DFT results

At the r2SCAN+rVV10 level, a surface Ru atom (bonded to 9 Ru, and to 2 N of the adsorbate; level with the adsorbate-free surface's top heavy atom) beside intact adsorbed N2O on Ru(0001) (clean surface) (0.99 nm⁻² coverage) (remark: at best metastable, as a reacted form is lower) shows a shortest Ru–Ru bond of 2.56 Å, a max. Ru-Ru bond distance of 2.87 Å, a minimum substrate–adsorbate bond length d(Ru–N) of 2.09 Å and a max. Ru-N bond length (substrate-adsorbate) of 2.13 Å.